DFT results

crystal & symmetry & case & method & remark & result \\
\hline
tetragonal PbTiO3 & P4mm & - & WC & - & calculated maximum gap around the Fermi energy 1.787 eV; calculated E_LUMO − E_HOMO 1.787 eV \\
trigonal ordered In0.5Al0.5As & P3m1 & Si at the Al position (SiAl), 1 in 9 & PBEsol & doubtful & substitution energy 1.5 eV \\
hexagonal iron tetraboride & P6_3/mmc & O at the B position (OB) (7-fold site), 1 in 32 & HSE06 & doubtful & substitution energy 0.8 eV \\
rhombohedral MgHf2C & R-3m & (11-20)-oriented surface, 6.5 Å film & r2SCAN & - & electronic density of states near the Fermi level (within about 0.2 eV) 0.809 states/eV per atom \\
rhombohedral CdInPSe & R3m & - & vdW-DF & - & hole effective mass mh* harmonically averaged over directions 0.137 m0 \\
tetragonal NbMo & P4/nmm & (100)-oriented surface, 9.0 Å film & vdW-DF3-opt2 & doubtful: it includes the strain energy of another functional's geometry & surface energy 2.8 J/m^2 \\
BaSrTe2 & P4/mmm & (110) surface, 10.2 Å film & r2SCAN & - & valence band maximum below the vacuum level 4.5 eV \\
tetragonal ordered PdGe0.5Si0.5 & P4mm & (110)-oriented surface, 19.3 Å film & HISS & - & electronic density of states near the Fermi level (within about 0.2 eV) 0.192 states/eV per atom \\
orthorhombic BaSbO2Cl & Cmcm & (100)-oriented surface, 5.8 Å film & EV93 & - & valence band maximum below the vacuum level 5.7 eV \\
trigonal Pb2SnSSe2 & P-3m1 & - & HSE06 & doubtful & me* 0.13 m0 \\
tetragonal La2Au2Al & P4/mbm & neutral vacancy on the Au sublattice (VAu), 30-atom cell & r2SCAN & - & electronic density of states near the Fermi level (within about 0.4 eV) 0.717 states/eV per atom \\
AuAg4 & - & film with its surfaces parallel to the (110) planes, about 9 Å thick ({210} on the underlying cubic axes) & r2SCAN & - & E_vac − EF 4.2 eV \\